Calculated properties

| Formula | Symmetry | Case | Functional | ⟨ε⊥⟩ [%] |
|---|---|---|---|---|
| Ta2Si3C5 | P3m1 | [0001] axis strained uniaxially by +0.75% | PBE | -0.177 |
| MgZnSiGeO6 | R3 | [0001] axis strained uniaxially by +1% | PBE | -0.142 |
| Mg2TiGeO6 | R3 | [0001] axis strained uniaxially by +0.8% | PBEsol | -0.154 |
| 2H-SiGe | - | [0001] axis strained uniaxially by -2.4% | PBE | 0.329 |